Calculated properties

Crystal & Symmetry & System & Method & Result \\
\hline
Ir3Se2Te4 & C2/m, no. 12 & - & N12 & energy of formation -0.31 eV per atom \\
CsCeS2 & R-3m & (11-20) surface, 4.2 Å film & PBEsol & mean distance to the nearest neighbour 2.855 Å; distance between the film's outermost nuclei 2.712 Å; shortest distance between two atoms 2.649 Å \\